Calculated properties

Task: estimate the rev-vdW-DF2//r2SCAN+rVV10 result for the reaction HF(g) → F(surface) + 1/2 H2(g) on aluminum (100) surface, bare before adsorption, with 9.4 × 10¹⁴ F atoms/cm² adsorbed (1.27 nm² supercell) (remark: r2SCAN+rVV10 missed its lab check; a rebuilt layer, which a real surface needn't reach).
Answer: mean energy change of the reaction on going from zero to this coverage -1.82 eV